First-principles data

NbCu₅ intermetallic (F-43m, No. 216) by HSE06 => calculated band gap 0.0 eV
K₂BeGeTe₄ (I-4, No. 82), +3% biaxial strain parallel to (001) by SOGGA11 => calculated band gap 1.1 eV